formula & symmetry & case & functional & remark & result \\
\hline
ferroelectric orthorhombic hafnium dioxide & - & point defect Lu_Hf, charge +1, spin 1, about C1 symmetry, nucleus: Hf with 7 O at 2.05 to 2.21 Å, 2.16 Å from the atom with the most spin & PBEsol on HSE06 geometries & a lower, rearranged state exists; the electron may be partly the host's own & net spin on the atom (in its Voronoi cell) -0.011 electrons \\
4H-SiC & P63mc & Sc on Si's site next to interstitial F, 4H polytype, charge +1, spin 1/2, on the quasi-cubic site of Si, about Cs symmetry, nucleus: Si with 4 C at 1.86 to 1.89 Å, 4.47 Å from the atom with the most spin, mean of 2 alike & HSE06 & - & net spin on the atom (in its Voronoi cell) 0.010 electrons; net p spin on the atom (in its PAW sphere) 0.006 electrons; net d spin on the atom (in its PAW sphere) 0.002 electrons \\